| Formula | Space group | Case | Method | Remark | Result |
|---|---|---|---|---|---|
| YAlN2 | P3m1, trigonal | - | rSCAN | - | hole eff. mass (directional harmonic avg.) 1.908 m_0 |
| NbPt | P4/mmm, tetragonal | - | r2SCAN+SOC | - | cell volume per atom 16.1 A^3/atom |
| Cs2PbZn2Se4 | C2/m | - | DFT-r2SCAN | - | εs 17.2 |
| SrCaPtZn | F-43m, cubic | - | LAK | - | average DOS within approximately ±0.2 eV of the Fermi level 0.662 states/eV per atom; mean magnitude of the group velocity on the Fermi surface 6.614 10⁵ m/s |
| ZnGa2Se4 | P-42m, tetragonal | - | DFT-r2SCAN | - | lowest Γ-point phonon frequency excluding acoustic modes (imaginary reported as negative) 77.34 cm^-1 |
| ZrTaW2Ge2 | P4mm | - | DFT-PBEsol | - | average DOS within approximately ±0.2 eV of the Fermi level 0.651 states/eV per atom |
| CdI2-type VTe2 | - | +4.5% shear strain between [1-100] and [11-20] | HSE12s | - | maximum local spin moment 1.978 μB |
| LiLa2AuO2Se2 | P-4m2, tetragonal | +2.4% biaxial strain in the (001) plane, other dimensions held | vdW-DF-C09 | - | theoretical VBM–CBM gap 1.24 eV |
| SrAs3 | C2/m | on the lattice of BaAs3 | PET-MAD-S 1.6 (machine-learned potential) | - | lowest Γ-point phonon frequency excluding acoustic modes (imaginary reported as negative) 49.46 cm^-1 |
| BiRhI6 | C2 | -2.25% uniaxial strain along [100] | SevenNet-l3i5+D3(BJ) (machine-learned potential) | - | lowest Γ-point phonon frequency excluding acoustic modes (imaginary reported as negative) 29.98 cm^-1 |
| MgZn3Se2Te2 | P3m1, trigonal | at 8 GPa | DFT-HSE06 | - | cell volume per atom 23.9 A^3/atom |
| AgPtCu | P4/nmm, tetragonal | - | DFT (LDA) | - | cell volume per atom 13.9 A^3/atom |
| CsRb2Au3Sb2 | R-3m | on the lattice of CsRb2Au3As2 | DFT-PBEsol | - | theoretical min. direct gap 0.966 eV |
| MgScTa | P3m1, trigonal | - | DFT-HSE06 | without LO-TO splitting | highest optical phonon frequency at Γ 267 cm^-1 |
| Zn6S3Se2Te | P3m1 | -0.75% biaxial strain in the (0001) plane | DFT-r2SCAN | - | strain energy Es 1.069 meV atom⁻¹; mean biaxial stress (tension positive) -1.049 GPa |
| K4InI5 | I4/m | - | DFT-r2SCAN | - | CBM effective mass 0.45 m_0 |
| Ta2NbAl9 | Fmmm, orthorhombic | - | DFT-PBEsol | - | bulk modulus B 137 GPa |
| MgCdZn2TeSe3 | Cm, monoclinic | - | DFT-PBEsol | doubtful | εs 10.1 |
| ScLiO2 | P63/mmc, hexagonal | - | MS0 | - | cell volume per atom 12.5 A^3/atom |
| Ge2Bi2S5 | P-3m1, trigonal | - | DFT-HSE06 | - | theoretical min. direct gap 1.032 eV |
| Nb4MoAl | P4/mmm, tetragonal | - | DFT-r2SCAN | - | density 7.980 g/cm3; mean nearest-neighbour (NN) spacing 2.807 Å; cell parameter a 3.331 Å; cell parameter along the c axis 9.273 Å; Nb-site bond length averaged over the 14 nearest neighbours 3.005 Å |
| Cu4Sn2Se3STe2 | P1, triclinic | - | optPBE-vdW | - | cell volume per atom 25.6 A^3/atom |
| Y3AgGa2 | P4/mmm, tetragonal | on the lattice of Sc3AgGa2 | DFT-HSE06 | - | theoretical VBM–CBM gap 0.00 eV |
| ZnZrRuRh | F-43m, cubic | - | PET-OMat-S (machine-learned potential) | without LO-TO splitting | highest optical phonon frequency at Γ 183 cm^-1 |
| CuInSn | P63mc, hexagonal | on the lattice of AuInSn | DFT-HSE06 | - | theoretical VBM–CBM gap 0.00 eV |
| Mg4CdZnS6 | P2/m, monoclinic | - | DFT-PBEsol | - | E_form -1.17 eV atom⁻¹ |
| Rb2AgZrOF5 | I4mm, tetragonal | - | SevenNet-l3i5 (machine-learned potential) | - | lowest Γ-point phonon frequency excluding acoustic modes (imaginary reported as negative) -71.95 cm^-1 |
| KTaF6 | R-3 | - | DFT-r2SCAN | - | lowest Γ-point phonon frequency excluding acoustic modes (imaginary reported as negative) 13.42 cm^-1; average ε∞ 1.684; n∞ (orientational average) 1.298; birefringence Δn (ne − no) 0.000 |
| ordered AlAs0.4Sb0.6 | I-4m2, tetragonal | +2% biaxial strain in the (001) plane | DFT-r2SCAN | without LO-TO splitting | highest optical phonon frequency at Γ 350 cm^-1 |
| Cu2HgGeS2Te2 | C2, monoclinic | - | DFT-r2SCAN | - | lowest Γ-point phonon frequency excluding acoustic modes (imaginary reported as negative) 38.76 cm^-1 |
| RbMgBi | P4/nmm, tetragonal | - | mBEEF | - | CBM effective mass 0.09 m_0 |
| ScBiS3 | R3c | -1.6% uniaxial strain along [1-100] | r2SCANh | - | theoretical VBM–CBM gap 2.42 eV |